First-principles data

decomposition of NiCl2* to NiCl* + Cl* over Ni/Si-terminated NiSi(111) in the presence of preadsorbed atomic iodine (5.2 atoms/nm²), 1.16 nm² surface supercell by harmonic transition-state theory on optB88-vdW//rev-vdW-DF2 (remark: the same calculation in rev-vdW-DF2 missed its lab check on clean surfaces' barriers; the barrier may be too high, as the path starts above the reactants' lowest state; the saddle has no imaginary mode on a rigid slab; the layer rearranges into a higher form than its reference, and a lower one may exist; any barrier to entering the layer is left out; the saddle is mainly another motion than the bond's breaking) => base-10 logarithm of the reaction probability per incident gas molecule at 300 °C, if not blocked by the layer 0.0
reaction HCOOH* → HCO* + OH* on Rh(211) precovered with 1.7 (MeCp) per nm², 1.78 nm² surface supercell by harmonic transition-state theory on optB88-vdW//rev-vdW-DF2 (remark: the same calculation in rev-vdW-DF2 missed its lab check on clean surfaces' barriers; the layer has a lower arrangement that the search missed; any barrier to entering the layer is left out) => base-10 logarithm of the reaction probability per incident gas molecule at 300 °C, if not blocked by the layer 0.0
reaction SiHCl3* → SiHCl2* + Cl* on Co/Si-terminated CoSi(100) precovered with 1.9 (Cp) per nm², 1.56 nm² surface supercell by harmonic transition-state theory on r²SCAN+rVV10//rev-vdW-DF2 (remark: the same calculation in rev-vdW-DF2 missed its lab check on clean surfaces' barriers; any barrier to entering the layer is left out; DFT didn't follow the whole path; the slab's lower magnetic state isn't used) => base-10 logarithm of the reaction probability per incident gas molecule at 300 °C, if not blocked by the layer -0.3
reaction N2H4* → 2 NH2* on Ru(10-15) precovered with 1.2 dmpd per nm², 1.69 nm² cell, dmpd: 2,4-dimethylpentadienyl by harmonic transition-state theory on r²SCAN+rVV10//rev-vdW-DF2 (remark: the same calculation in rev-vdW-DF2 missed its lab check on clean surfaces' barriers; any barrier to entering the layer is left out) => base-10 logarithm of the reaction probability per incident gas molecule at 300 °C, if not blocked by the layer 0.0
reaction Ir(MeCp)(chd)* → Ir(chd)* + (MeCp)* on Ir(211) precovered with 7.7 NH per nm², 1.82 nm² cell, chd: 1,3-cyclohexadiene by harmonic transition-state theory on r²SCAN+rVV10//rev-vdW-DF2 (remark: the same calculation in rev-vdW-DF2 missed its lab check on clean surfaces' barriers; the barrier may be far too high, as the path may not begin at the reactant's lowest pose; may be too fast, as any rise to the separated fragments isn't counted) => base-10 logarithm of the reaction probability per incident gas molecule at 300 °C, if not blocked by the layer 0.0
bond scission in MoOCl4* yielding MoOCl3* + Cl* on Si-terminated Mo3Si(110) after adsorption of an additional 8.9 Si atoms nm⁻², 1.35 nm² surface supercell by harmonic transition-state theory on RPBE//rev-vdW-DF2 (remark: no saddle, as the path falls straight to the products; may be too fast, as any rise to the separated fragments isn't counted) => log10 of the reactive sticking coefficient at 300 °C 0.0
the reaction MoH2Cp2* → MoH2(cyclo[CCHCHCHCH])(Cp)* + H* on Mo(321) precovered with 10.8 NH per nm², 1.67 nm² cell by harmonic transition-state theory on RPBE//rev-vdW-DF2 (remark: may be too fast, as any rise to the separated fragments isn't counted) => base-10 logarithm of the reaction probability per incident gas molecule at 300 °C, if not blocked by the layer -31.1
reaction Ru(acac)3* → Ru(acac)2* + acac* on Al-terminated RuAl(100) precovered with 1.9 CH3CH(CH2)CH3 per nm², 1.61 nm² cell, acac: acetylacetonate by harmonic transition-state theory on optB88-vdW//rev-vdW-DF2 (remark: the same calculation in rev-vdW-DF2 missed its lab check on clean surfaces' barriers; a lower path may have been missed; any barrier to entering the layer is left out; no saddle, and the path may rise further; may be too fast, as any rise to the separated fragments isn't counted) => base-10 logarithm of the reaction probability per incident gas molecule at 300 °C, if not blocked by the layer 0.0